Formula; Symmetry; Theory; Calculated direct band gap [eV]; ρ [g/cm³]; Energy relative to competing phases [meV per atom]
orthorhombic RbSnTeCl; Pmn2_1; HSE06; 1.08; 4.26; 27